Simulation summary

Within RPBE on rescaled r²SCAN geometries, an added nitrogen atom in amorphous Ru72B28 (average over structural realizations, fractional occupancy 0.5 at the lowest-energy site, at equilibrium in an ideal N2 atmosphere) (remark: not checked against measurements; a most stable site has a host atom moved to another place, and a lower one may have been missed; a learned potential made the glass) is found to have a decadic logarithm of the 25 °C gas pressure in bars of 33.1, a decadic logarithm of the 100 °C gas pressure in bars of 28.3 and a decadic logarithm of the 400 °C gas pressure in bars of 19.8.
Within PBEsol on rescaled r²SCAN geometries, an added nitrogen atom in amorphous Ta50C25N25 (average over structural realizations, fractional occupancy 0.5 at the lowest-energy site, at equilibrium in an ideal N2 atmosphere) (remark: not checked against measurements; a most stable site has a host atom moved to another place, and a lower one may have been missed; a cell of the glass isn't fully settled; a learned potential made the glass) is found to have a decadic logarithm of the 25 °C gas pressure in bars of -60.9, a decadic logarithm of the 100 °C gas pressure in bars of -46.8 and a decadic logarithm of the 400 °C gas pressure in bars of -21.9.
an added oxygen atom in amorphous Ru50Zr50 (averaged over supercells, half-occupancy condition for the most stable site with an ideal triplet O2 gas) was studied in r2SCAN meta-GGA (remark: not checked against measurements; a most stable site has a host atom moved to another place, and a lower one may have been missed; a learned potential made the glass), where its decadic logarithm of the 25 °C gas pressure in bars equals -160.8, its decadic logarithm of the 100 °C gas pressure in bars equals -126.7 and its decadic logarithm of the 400 °C gas pressure in bars equals -66.2.
an added chlorine atom in amorphous Ru37Ta37N26 (average over structural realizations, fractional occupancy 0.5 at the lowest-energy site, at equilibrium in an ideal Cl2 atmosphere) was studied in PBEsol on rescaled r²SCAN geometries (remark: not checked against measurements; a most stable site has a host atom moved to another place, and a lower one may have been missed; a site's energy may be too low, if the glass itself settled; a learned potential made the glass), where its decadic logarithm of the 25 °C gas pressure in bars equals -3.7, its decadic logarithm of the 100 °C gas pressure in bars equals -1.1 and its decadic logarithm of the 400 °C gas pressure in bars equals 3.3.